Computed values

α-cristobalite SiO2(101) with a single-silanol density of 4.9 nm⁻², band of the skeletal bend at CH bonded to two C (the lower in wavenumber of 2 such; one mode per cell) at the reacting site after the step O-H* + SiPh(OMe)3 → O-SiPh(OMe)2* + MeOH, lateral cell size 1.6 nm² by r²SCAN+rVV10 (remark: the product may have lower forms) → fraction of the band's vibrational character from the assigned motion 60 %